We ran r²SCAN+rVV10 with HSE06 band edges on a Be dopant on a Mo site in 3R-MoS₂ [#160] (remark: a lower state may be missing; a further charge may be stable) and found that its minimum stable charge state is -2 e.

When a Fe dopant on a La site in hexagonal La₂O₃ is calculated with HSE06 (remark: a further charge may be stable; a charge may not be stable; this method missed its lab check), the minimum stable charge state is -3 e.

When a N dopant on a Se site in cristobalite-like GeSe₂ [#122] is calculated with HSE06 (remark: a further charge may be stable; a lower state may be missing; not checked against measurements), the minimum stable charge state is -1 e.

When an As dopant on an O site in rhombohedral YOF [#166] is calculated with r²SCAN with HSE06 band edges (remark: this method missed its lab check), the minimum stable charge state is -1 e.

We ran DD-RSH-CAM on a Pd dopant on a Ti site in tetragonal perovskite BaTiO₃ (remark: the perfect host is probably unstable at 0 K; a further charge may be stable; a lower state may be missing) and found that its minimum stable charge state is -3 e.

When a Mn dopant on a Si site in zircon-type ZrSiO₄ is calculated with HSE06 (remark: this method missed its lab check), the minimum stable charge state is -2 e.

When a Bi dopant on a Se site in monoclinic As₂Se₃ (occupying 4e with 2 As neighbours at an average 2.45 Å) is calculated with DD-RSH-CAM (remark: a further charge may be stable; this method missed its lab check), the minimum stable charge state is -1 e.

When a Gd dopant on an Al site in zinc-blende AlP [#216] is calculated with HSE06, the minimum stable charge state is 0.00 e.

We ran HSE06 on an Ar interstitial defect in cubic Sc₂O₃ (remark: the carriers may be the host's own; a lower state may be missing; a charge may not be stable; this method missed its lab check) and found that its minimum stable charge state is -2 e.

We ran HSE06 on an As interstitial defect in ordered Ga₀.₂₅Al₀.₇₅P [#215] (ordered phase of the alloy) (remark: a lower state may be missing; a further charge may be stable; this method missed its lab check) and found that its minimum stable charge state is -1 e.

We ran HSE06 on a Ta interstitial defect in zinc-blende ZnS [#216] (remark: a lower state may be missing; a further charge may be stable; this method missed its lab check) and found that its minimum stable charge state is -1 e.

We ran DD-RSH-CAM on a Pt dopant on a Zr site in ordered Hf₀.₅Zr₀.₅O₂ [#4] (ordered phase of the alloy) (remark: a further charge may be stable) and found that its minimum stable charge state is -4 e.